First-principles data

a-Ga-Zn-O (cation ratio Ga:Zn = 5:1), O atom (bonded to 4 Ga; to 3 Ga without the defect; 2.53 Å from the defect) at an O vacancy holding two H (charge 0; as two H on metals; the missing O was bonded to 3 Ga; nearest metals Ga at 1.8 Å, Ga at 2.1 Å, Ga at 2.2 Å, Ga at 3.1 Å and Zn at 3.4 Å) by HSE06 on r2SCAN geometries (remark: such values missed their lab check; a learned potential made the glass; the sign means little, as η is near 1) => ¹⁷O NMR quadrupolar coupling parameter C_Q -1.66 MHz
a-In-Ga-O (cation ratio In:Ga = 1:2), O atom (bonded to 1 In and 2 Ga at 1.90 to 2.09 Å), defect-free, quenched sample 8 by HSE06 on r2SCAN geometries (remark: such values missed their lab check; a learned potential made the glass) => ¹⁷O NMR quadrupolar coupling parameter C_Q 5.10 MHz
Ga2O3 in the amorphous phase, O atom (bonded to 3 Ga; 2.38 Å from the defect) at interstitial H (charge -1; as H on metal; nearest metals Ga at 1.6 Å, Ga at 1.8 Å, Ga at 2.8 Å, Ga at 2.9 Å and Ga at 3.0 Å) by HSE06 on r2SCAN geometries (remark: such values missed their lab check; a learned potential made the glass; usually not the lowest form at this charge) => ¹⁷O NMR quadrupolar coupling parameter C_Q 5.49 MHz
a-InGaZnO (In:Ga:Zn = 2:1:3), O atom (bonded to 1 In and 3 Zn; 3.87 Å from the defect) at interstitial H (charge -1; as a hydroxyl; nearest metals Zn at 2.2 Å, In at 2.4 Å, In at 2.6 Å, Zn at 2.7 Å and Zn at 2.8 Å) by DFT (r2SCAN) (remark: such values missed their lab check; a learned potential made the glass; it may ionize in a larger cell; metals trap two of the electrons, and in HSE06 such forms are almost never as stable as charge +1; the sign means little, as η is near 1) => ¹⁷O NMR quadrupolar coupling parameter C_Q 1.67 MHz, EFG asymmetry parameter η 0.94
amorphous In-Zn oxide (In:Zn = 5:1), O atom (bonded to 3 In and 1 Zn; 2.93 Å from the defect) at interstitial H (charge +1; as a hydroxyl; nearest metals In at 2.4 Å, In at 2.6 Å, Zn at 2.8 Å, In at 2.8 Å and In at 2.8 Å) by DFT (r2SCAN) (remark: such values missed their lab check; a learned potential made the glass) => ¹⁷O NMR quadrupolar coupling parameter C_Q -1.49 MHz, EFG asymmetry parameter η 0.69
a-Ga-Zn-O (cation ratio Ga:Zn = 1:1), O atom (bonded to 1 Ga and 2 Zn; 3.57 Å from the defect) at an O vacancy holding one H (charge +1; as H on metal; the missing O was bonded to 2 Ga and 1 Zn; nearest metals Ga at 1.5 Å, Ga at 2.1 Å, Zn at 2.3 Å, Ga at 3.3 Å and Ga at 3.4 Å) by LAK on r2SCAN geometries (remark: such values missed their lab check; a learned potential made the glass) => ¹⁷O NMR quadrupolar coupling parameter C_Q 5.07 MHz
amorphous In-Ga-Zn oxide (In:Ga:Zn = 1:3:6), O atom (bonded to 2 Ga and 1 Zn; 3.45 Å from the defect) at an O vacancy (charge 0; the missing O was bonded to 4 Zn; nearest metals Zn at 1.6 Å, Zn at 1.8 Å, Zn at 1.8 Å, Zn at 2.9 Å and Zn at 3.1 Å) by DFT (r2SCAN) (remark: such values missed their lab check; a learned potential made the glass) => ¹⁷O NMR quadrupolar coupling parameter C_Q 5.42 MHz, EFG asymmetry parameter η 0.30
amorphous In-Ga-Zn oxide (In:Ga:Zn = 1:1:2), O atom (bonded to 2 Ga and 1 Zn; 2.91 Å from the defect) at interstitial H (charge -1; as a hydroxyl; nearest metals Zn at 2.4 Å, Zn at 2.5 Å, Zn at 2.5 Å, Ga at 2.5 Å and Zn at 2.9 Å) by DFT (r2SCAN) (remark: such values missed their lab check; a learned potential made the glass; it may ionize in a larger cell; metals trap two of the electrons, and in HSE06 such forms are almost never as stable as charge +1) => ¹⁷O NMR quadrupolar coupling parameter C_Q 5.43 MHz, EFG asymmetry parameter η 0.60
a-In-Ga-O (cation ratio In:Ga = 1:5), O atom (bonded to 3 Ga; 2.86 Å from the defect) at an O vacancy holding one H (charge +1; as H on metal; the missing O was bonded to 3 Ga; nearest metals Ga at 1.8 Å, Ga at 1.9 Å, Ga at 2.2 Å, Ga at 3.6 Å and Ga at 3.8 Å) by DFT (r2SCAN) (remark: such values missed their lab check; a learned potential made the glass) => ¹⁷O NMR quadrupolar coupling parameter C_Q 5.88 MHz, EFG asymmetry parameter η 0.30
a-InGaZnO (In:Ga:Zn = 3:2:1), O atom (bonded to 2 In and 2 Ga at 2.10 to 2.32 Å), defect-free, quenched sample 5 by DFT (r2SCAN) (remark: such values missed their lab check; a learned potential made the glass) => ¹⁷O NMR quadrupolar coupling parameter C_Q 2.37 MHz, EFG asymmetry parameter η 0.11
a-Ga-Zn-O (cation ratio Ga:Zn = 2:1), O atom (bonded to 2 Ga and 1 Zn at 1.82 to 1.97 Å) (the higher in coupling of 2 such), defect-free, quenched sample 8 by HSE06 on r2SCAN geometries (remark: such values missed their lab check; a learned potential made the glass) => ¹⁷O NMR quadrupolar coupling parameter C_Q 6.14 MHz
a-In-Ga-O (cation ratio In:Ga = 2:1), O atom (bonded to 3 In and 1 Ga at 1.97 to 2.32 Å), defect-free, quenched sample 5 by DFT (r2SCAN) (remark: such values missed their lab check; a learned potential made the glass) => ¹⁷O NMR quadrupolar coupling parameter C_Q 1.64 MHz, EFG asymmetry parameter η 0.48
a-InGaZnO (In:Ga:Zn = 3:1:1), O atom (bonded to 2 In, 1 Ga and 1 Zn at 1.96 to 2.28 Å), defect-free, quenched sample 8 by DFT (r2SCAN) (remark: such values missed their lab check; a learned potential made the glass) => ¹⁷O NMR quadrupolar coupling parameter C_Q -1.28 MHz, EFG asymmetry parameter η 0.30
amorphous Ga-Zn oxide (Ga:Zn = 1:2), O atom (bonded to 1 Ga and 2 Zn at 1.80 to 1.95 Å), defect-free, quenched sample 6 by DFT (r2SCAN) (remark: such values missed their lab check; a learned potential made the glass) => ¹⁷O NMR quadrupolar coupling parameter C_Q 4.06 MHz, EFG asymmetry parameter η 0.64
a-InGaZnO (In:Ga:Zn = 1:2:1), O atom (bonded to 1 In and 2 Ga; 3.78 Å from the defect) at interstitial H (charge -1; as a hydroxyl; nearest metals Ga at 2.5 Å, In at 2.7 Å, In at 3.0 Å, Ga at 3.1 Å and Zn at 3.1 Å) by DFT (r2SCAN) (remark: such values missed their lab check; a learned potential made the glass; it may ionize in a larger cell; metals trap two of the electrons, and in HSE06 such forms are almost never as stable as charge +1) => ¹⁷O NMR quadrupolar coupling parameter C_Q 5.33 MHz, EFG asymmetry parameter η 0.81
a-InGaZnO (In:Ga:Zn = 1:4:1), O atom (bonded to 1 In and 2 Ga; 3.98 Å from the defect) at interstitial H (charge -1; as H on metal; nearest metals Zn at 1.7 Å, In at 1.8 Å, Ga at 2.8 Å, Ga at 2.9 Å and Ga at 3.4 Å) by HSE06 on r2SCAN geometries (remark: such values missed their lab check; a learned potential made the glass; usually not the lowest form at this charge) => ¹⁷O NMR quadrupolar coupling parameter C_Q 6.08 MHz